DFT results

formula; system; method; remark; result
PtSSe-on-SnS2 bilayer, AbC AbC stacked, with the PtSSe layer ordered Se-Pt-S upward; stacking sequence read from the bottom up, capital letters denote anions, lattice-matched by strain; r²SCAN+rVV10; not checked against measurements; "valence-band maximum (VBM) energy referenced to the upper vacuum level, at a fraction 0.41 of the path from Γ to K -6.653 eV; layer-projected weight of the valence band maximum (VBM) on layer 1 from the bottom 2 %; layer-projected weight of the valence band maximum (VBM) on layer 2 from the bottom 98 %; conduction band edge at M with respect to the vacuum level above the slab -5.941 eV; fraction of the CBM state localized on layer 1 from the bottom 96 %; fraction of the CBM state localized on layer 2 from the bottom 4 %"
Si(100)-(2×1), with one Cl on each dimer atom; "etch step (*Si)2(*SiCl)SiCl + Cl(g) → (*Si)(*SiCl)SiCl2 + *Si• (Cl• breaking the Si-Si back bond; biaxially strained by -2%), 1.14 nm² cell"; r²SCAN+rVV10; "this method missed its lab check on barriers; a barrierless path may exist; a lower path may exist; semilocal DFT tends to lower or remove radicals' barriers; the saddle may be that of another motion; without the halogen atom's spin-orbit coupling"; transition state energy with respect to the separated reactants -0.08 eV
the reaction TiBr2* → TiBr* + Br* on Si/Ti-terminated C54-TiSi2(131) (axes a < b < c); -; r²SCAN+rVV10//rev-vdW-DF2; this method puts whole depositions too far uphill; energy of reaction with all species adsorbed separately 0.83 eV
interstitial O near the interfaces of the Hf0.5Zr0.5O2/SiO2/Si(001) structure; 0.7 Å into the amorphous SiO2 from interface 2, the first interface of SiO2 with Hf0.5Zr0.5O2, bonded to 1 Hf + 2 Zr at charge 0, bonded to 1 Hf + 2 Si at charge -2, Fermi level at the VBM of Si, against O2 molecules; r2SCAN meta-GGA; "one site in one model; its depth differs with its charge; not checked against measurements"; "ΔEf, charge state -1 0.96 eV; ΔEf, charge state -2 -2.08 eV"
amorphous In-Ga-Zn oxide (In:Ga:Zn = 4:2:3); "Zn atom (bonded to 5 O; 3.94 Å from the defect) at an O vacancy with one H 3.7 Å away (charge -1; as H on metal; the missing O was bonded to 1 In, 1 Ga and 2 Zn; the metals nearest to the vacant site are Zn at 1.6 Å, In at 2.0 Å, In at 2.2 Å, Zn at 2.3 Å and Ga at 3.0 Å)"; r2SCAN meta-GGA; "such values missed their lab check; a learned potential made the glass; it may ionize in a larger cell; metals trap two of the electrons, and in HSE06 such forms are almost never as stable as charge +1"; "⁶⁷Zn quadrupolar coupling constant C_Q 13.5 MHz; ηQ 0.68"
clean Ta(110); "C atom (in C4O4W; bonded to O and W, and to 3 Ta of the surface; C-O 1.40 Å, C-W 2.26 Å, C-surface Ta 2.10 to 2.38 Å; one of 2 alike) of the adsorbed product of the step W(CO)5* → W(CO)4* + CO* (earlier: W(CO)6 dissociates at its bond to CO), coverage 0.81 × 10¹⁴ cm⁻²"; r²SCAN ΔSCF on r²SCAN+rVV10 geometries; "its lab check passed, but had no case like this; the product may have lower forms"; C 1s BE (vs. EF, one-point calibration to experiment) 284.38 eV
freestanding Hf0.5Zr0.5O2 membrane with (111) faces and 6 cation layers, derived from the polar oIII polymorph (Pca2_1); polar axis c, Hf and Zr in alternate planes, with 1 × (OH⁻ added on the positive face and H⁺ added on the negative face), doped with 2 La for Hf and 1 O vacancy per 45 Å² cell, dopants in the outermost cation layer at the polarization's positive face; LDA on r²SCAN+rVV10 geometries; "not checked against measurements; sensitive to the arrangement of H"; change in vacuum-level offset upon doping (positive-polarization face minus negative-polarization face) -1.27 eV
interstitial H near the interface of orthorhombic Hf0.5Zr0.5O2(100) on amorphous Al2O3; 2.1 Å into the amorphous Al2O3 from interface 2, bonded to 1 O at charge +1, bonded to 1 Al at charge -1; HISS; "one site in one model; shallow levels aren't counted"; "favoured charge state with the Fermi level at the valence band edge of orthorhombic Hf0.5Zr0.5O2 1 e; lowest-energy charge state with the Fermi level at the conduction-band minimum of orthorhombic Hf0.5Zr0.5O2 -1 e"